At the rev-vdW-DF2//r²SCAN+rVV10 level, the removal of one surface atom as AlCl3(g) on (0001)-oriented AlN with NH$_{2}$ (θ = 0.75) and NH$_{3}$ (θ = 0.25) preadsorbed on separate top Al atoms, plus HCl adsorbed at an areal density of 6.0 × 10¹⁴ cm⁻² (1.00 nm² surface cell) (remark: not checked against measurements; an upper bound; the polar slab has an unscreened field) shows a removal energy (at the easiest site found, with any ligands taken from the surface) of 6.60 eV.
At the LAK ΔSCF on r²SCAN geometries level, a Zn atom (with a share of the trapped electrons; neighbours O at 1.94, 2.02 and 2.20 Å; nearest metal Ga at 2.60 Å; 1.49 Å from the defect) at an O vacancy (charge 0; the missing O was bonded to 1 Ga and 3 Zn; nearest metals Zn at 1.5 Å, Ga at 1.7 Å, Zn at 2.2 Å, Zn at 2.2 Å and Zn at 3.3 Å) in amorphous Ga-Zn oxide (Ga:Zn = 1:2) (remark: not checked against measurements; a learned potential made the glass) shows a core-level Zn 2p binding-energy shift (relative to its element's mean in the defect-free film) of -0.10 eV.
At the r²SCAN+rVV10 level, the reaction SiH3CH3(g) → SiH3* + CH3* (dissociative adsorption; the two halves go to neighbouring atoms of two dimers in one row) at whichever two nearby dimer atoms give the lowest path (bare Ge and bare Ge) on clean Ge(001)-(2×1) surface (2.56 nm² surface cell) (remark: this method missed its lab check on barriers; a lower path may exist) shows an activation barrier (from the adsorbed state) of 1.41 eV, a transition-state energy (relative to the separated reactants) of 0.88 eV, a reverse barrier of 2.09 eV and an overall barrier (largest rise from any state to a later one) of 1.41 eV.
According to optB88-vdW//rev-vdW-DF2, the reaction Ni(tmeda)Cl* → Ni(tmeda)* + Cl* on Ni(111) (tmeda: tetramethylethylenediamine) (remark: this method puts whole depositions too far uphill) has a reaction energy (each species adsorbed separately) of -0.12 eV.